According to DFT-r2SCAN, Ga4Al2Sb3As3 (P-4m2) has a m_e* of 0.06 m₀.

At the DFT-r2SCAN level, Sr2Zn3O5 (Immm) shows a m_e* of 0.32 m₀.

According to SG4, FrScTe2 (P63/mmc) has a m_e* of 0.50 m₀.

At the mBJ level, Cs2TeI3Cl3 (Fmm2) shows a m_e* of 0.68 m₀.

According to DFT-PBEsol, Sc2InY2N5 (I4mm) (remark: doubtful: the gap is so narrow that the bands may be inverted) has a m_e* of 0.20 m₀.

According to DFT-r2SCAN, MgMn3SeTe3 (C2) has a m_e* of 0.99 m₀.

At the TM level, Al4BNP4 (R3m) (remark: doubtful) shows a m_e* of 0.26 m₀.

According to revTPSS, Au3NbS3Te (R3m) has a m_e* of 0.28 m₀.